Computed values

ScOsGa₂ (space group Pm-3m, cubic) was studied in r2SCAN, where its total magnetic moment per atom equals 0.17 μ_B/atom.
KSn₂Te₃ (space group P-3m1, trigonal) was studied in r2SCAN, where its total magnetic moment per atom equals 0.00 μ_B/atom.
NaMnCrF6 (space group R3) was studied in PBE, where its largest atom-resolved magnetic moment equals 4.11 μ_B, its saturation magnetization equals 0.75 T and its energy advantage of parallel spin alignment over the best alternative arrangement equals 8 meV per magnetic atom. When NaMnCrF6 (phase not stated) is measured, the saturation moment per atom is 0.67 μB (4.2 K).
Within r2SCAN+rVV10, Ba₂CdBi₂ (space group Ibam, orthorhombic) is found to have a bulk elastic modulus of 32 GPa.